First-principles data

PbSnSbCl in Amm2; TPSS (remark: doubtful: it includes the strain energy of another functional's geometry); E_f: -0.26 eV per atom
orthorhombic GeSnSSe in Amm2, P = 6 GPa; DFT (r2SCAN); calculated VBM–CBM gap: 0.00 eV